First-principles data

Q: What does r²SCAN give for Nb7B6S (P-1) (long dopant–dopant distance)?
A: The d_min(S–S) is 3.897 Å.

Q: What does r²SCAN give for La8Sb2Se5S (Cm) (long dopant–dopant distance)?
A: The d_min(S–S) is 6.159 Å.